Calculated properties

ScZn2SbO6 [R3], +3.6% uniaxial strain along [0001] / PBEsol / E(ε) − E(0): 8.383 meV/atom / axial stress under uniaxial loading (tensile positive): 6.819 GPa
NaTlCdSe2 [C2/m] / rev-vdW-DF2 (remark: doubtful: it includes the strain energy of another functional's geometry) / formation enthalpy: -0.66 eV atom⁻¹